Simulation summary

Crystal; Symmetry; System; Method; Remark; Result
NbCu2; #181; at 3 GPa; GGA-PBE; -; N(E) within ~0.2 eV of E_F 0.660 states/eV per atom
TiMoSe2Te2; #6; at 0.5 GPa; DFT-LDA; -; N(E) within ~0.4 eV of E_F 0.619 states/eV per atom
ε-iron; -; +2.25% biaxial strain in (10-10), no Poisson relaxation; GGA-PBEsol; doubtful; "N(E) within ~0.2 eV of E_F 1.348 states/eV per atom; mean magnitude of the group velocity on the Fermi surface 3.425 10⁵ m/s"
IrCoSi2; #4; -; GGA-PBEsol; -; calculated band gap E_g 0.00 eV
Mn2ZrTiO6; #146; -; GGA-PBEsol; -; "cell parameter a 5.237 Å; c-axis lattice parameter 14.14 Å; calculated density 5.115 g/cm³; mean nearest-neighbour distance 1.984 Å; shortest Mn–neighbor distance in the first coordination shell 2.048 Å; longest center-to-vertex distance in the Mn coordination polyhedron 2.277 Å"
cubic Laves phase Au2Pb; -; under biaxial strain of +1.6% in the (001) plane; EAM (force field); -; "energy relative to the unstrained structure 2.935 meV atom⁻¹; average of the two in-plane principal stresses (tension taken as positive) 1.369 GPa"
PdCo3; #65; -; RPBE; -; "mean magnitude of the group velocity on the Fermi surface 2.663 10⁵ m/s; spin polarization near the Fermi level -77.51 %; largest atomic spin magnetic moment 1.829 Bohr magnetons"
Sr2Pt2Cd; #71; under +4.5% shear between [100] and [010]; GGA-PBE; -; N(E) within ~0.2 eV of E_F 0.443 states/eV per atom